Simulation summary

Compound & Case & Theory & Remark & Relative Gibbs energy of the pre-reactive complex (25 °C, separated reactants as zero) [kJ mol⁻¹] & Gibbs energy of the transition state relative to the separated reactants (P-O forms, P-O breaks and H transfer, 25 °C) [kJ/mol] & Free energy of the product complex with respect to the isolated reactants at 25 °C [kJ mol⁻¹] \\
\hline
aqueous PO(OH)$_2$-OSi(OH)$_3$ + OH⁻ reaction (P–O cleavage, cluster model of phosphosilicate glass) & 3 extra explicit H2O, [etchant] = 1 M, direct route, no adduct & r²SCAN-D4/SMD//B3LYP-D4 & this method missed its lab check & -98.8 & 23.9 & -98.3 \\